* TaPd2Ge3 in Pmn21: DFT (r2SCAN) density 10.05 g/cm3, E_compound − E_competing phases 197 meV per atom, cohesive energy per atom 4.83 eV per atom, density of states at the Fermi level 0.38 per eV per atom
* vanadium(IV) oxide in P2_1/c, monoclinic: r²SCAN+U density 4.16 g/cm3, E_compound − E_competing phases 11 meV per atom [measured: density = 4.65 g/cm³]
* enargite-type copper selenophosphate: DFT (r2SCAN) density 5.48 g/cm3, E_compound − E_competing phases -18 meV per atom, cohesive energy per atom 3.36 eV per atom
* zinc monoxide in Cmmm, orthorhombic: DFT (r2SCAN) density 6.35 g/cm3, E_compound − E_competing phases 149 meV per atom, cohesive energy per atom 3.62 eV per atom [measured: ZnO (P63mc): density = 5.606 g/cm³ (bulk), cohesive energy = 174 kcal/mol (four-coordinate structure)]
* AgCsI2 in C2/c, monoclinic: DFT (r2SCAN) density 4.50 g/cm3, E_compound − E_competing phases 20 meV per atom, cohesive energy per atom 2.56 eV per atom
* Mo4Fe4GeSi3 in Pmn21: DFT (r2SCAN) density 7.97 g/cm3, E_compound − E_competing phases 57 meV per atom, cohesive energy per atom 5.15 eV per atom, density of states at the Fermi level 0.68 per eV per atom
* CrFeNi2 in P4/mmm, tetragonal: DFT (r2SCAN) density 8.19 g/cm3, E_compound − E_competing phases 83 meV per atom, cohesive energy per atom 4.37 eV per atom, density of states at the Fermi level 0.48 per eV per atom
* Co3Mn in Pm-3m, cubic: DFT-PBEsol density 9.47 g/cm3, E_compound − E_competing phases 69 meV per atom, density of states at the Fermi level 1.35 per eV per atom
* dilanthanum tritelluride in Pnma, orthorhombic, ISPIN = 1: r²SCAN+rVV10 density 6.42 g/cm3, cohesive energy per atom 5.07 eV per atom [measured: La2Te3 (I-43d): cohesive energy = 4.76 eV per atom (heats of formation); La2Te3 (Th3P4-defect structure, I-43d): density = 6.6 g/cm³]
* Cu2F12Ni2Sr in Pn-3, cubic: r²SCAN+U density 4.25 g/cm3, E_compound − E_competing phases 6 meV per atom
* Ti3Nb2Sb in P-3c1: DFT (r2SCAN) density 6.94 g/cm3, E_compound − E_competing phases -11 meV per atom, cohesive energy per atom 5.22 eV per atom, density of states at the Fermi level 0.78 per eV per atom
* LaRhS3 in Pnma, orthorhombic: r²SCAN+rVV10 density 5.80 g/cm3, E_compound − E_competing phases 2 meV per atom, cohesive energy per atom 5.45 eV per atom
* potassium metaphosphate in Pbcm, orthorhombic: r²SCAN+rVV10 density 2.90 g/cm3, cohesive energy per atom 5.07 eV per atom [measured: KPO3 (phase not stated): density = 2.39 g/cm³]
* zirconium(IV) selenide in R-3m, rhombohedral: r²SCAN+rVV10 density 5.23 g/cm3, cohesive energy per atom 5.35 eV per atom [measured: ZrSe2 (P-3m1): cohesive energy = 5.09 eV per atom (heats of formation); ZrSe2 (hexagonal, P-3m1): density = 5.48 g/cm³]
* palladium(II) selenite in P2_1/m, monoclinic: r²SCAN+rVV10 density 5.16 g/cm3, E_compound − E_competing phases 5 meV per atom, cohesive energy per atom 3.84 eV per atom
* Cu2GeSb2S6 in P-42c: optB86b-vdW density 4.04 g/cm3, E_compound − E_competing phases 52 meV per atom